First-principles data

Formula	Symmetry	Case	Theory	Result
Sc4PtAu2Zn	R-3m	(11-20) surface, 9.4 Å film	r2SCAN+SOC	density of states N(E) averaged over approximately E_F ± 0.2 eV 0.793 states/eV per atom
magnesium telluride	R-3m	2D sheet, 3 layers	LDA	energy of cleavage 0.1 J m-2